crystal  case  functional  remark  result
coincidence interface of Ir(111) with Ti(0001)  heterointerface cell of 16:13 surface cells at 13.9°, Ti lattice strained to fit by 2.7% and 2.7%  RPBE  not checked against measurements; an idealized interface; the interface's composition is only metastable  W_cl inside Ir (interfacial Ir layer stays attached) 2.74 J/m2
bare Co(0001)  ordered monolayer of the phosphonic acid C12H27O3P (R-PO(OH)2 → RPO3* + H2, R = dodecyl), 3.81 molecules per nm², 1 per cell  rev-vdW-DF2  this kind of calculation missed its lab check; such tilts were far too large  θ_tilt of the chains (vs surface normal) 45 °
tetragonal BaTiO3(001) thin film (space group P4mm) with gold (001) top and bottom electrodes shorted together  17 cation planes thick, ending in TiO2, fcc Au strained to fit the film, abrupt single-domain model  PBEsol with a finer k-mesh on r2SCAN+rVV10 geometries  the same calculation in r2SCAN+rVV10 missed its lab check; sensitive to the k-mesh; carriers spilled into the film in r2SCAN+rVV10, so barriers and fields reflect a pinned band edge, not the interface; includes any change in the interface's bonding  change in the interfacial barrier E_C − E_F on ferroelectric switching (P away from minus toward the electrode) 0.21 eV
the Al adatom on Al-terminated L12 Al3Sc(110)  ideal cut, lowest-energy termination  DFT-r2SCAN  not checked against measurements  hop-rate prefactor across [001] (Vineyard, harmonic approximation) 19 THz; unstable-mode frequency at the saddle point, across [001] (magnitude) 1.8 THz